Task: estimate the r2SCAN meta-GGA result for Ge₇Ir₃ (Im3̄m, cubic).
Answer: rigidity modulus 100 GPa and Young's modulus 249 GPa

Task: estimate the r2SCAN+U result for tungstic oxide (P2₁/c, monoclinic).
Answer: E_f -2.20 eV per atom
Measurements on WO3 (yellow, P21/c) find a formation enthalpy of -840 kJ/mol (298 K).

Q: What does r2SCAN meta-GGA give for the (105) surface of Ta2Mo3 (I4/mmm)?
A: The workfunction is 4.64 eV.

Task: estimate the r2SCAN meta-GGA result for Ti3Mn2Rh (P-3m1).
Answer: volume 13.7 Å³/atom

Task: estimate the r2SCANh result for Al₁₅MnO₃₂Zn₈ (C2/m, monoclinic).
Answer: ρ 4.71 g cm⁻³ and decomposition energy ΔE_d (compound minus competing phases) 6 meV/atom

Task: estimate the r2SCAN+U result for Li₄Nb₂Ni₃O₁₆Sn₃ (Cm, monoclinic).
Answer: mass of O₂ liberated in step 1 per unit mass of starting material 4.8 %

Task: estimate the r2SCAN meta-GGA result for a neutral Fe vacancy (V_Fe) in Ba₄Fe₄O₁₁ (P1, triclinic) (Fe-rich).
Answer: E_f 3.48 eV

Q: What does G0W0@r2SCAN (with r2SCAN's spin-orbit coupling added) give for Hg2BeTe3 (Cmc21)?
A: The calculated smallest direct gap from G0W0 with spin-orbit coupling is 1.10 eV and the calculated direct QP gap minus fundamental QP gap (G_0W_0, SOC included) is 0.00 eV.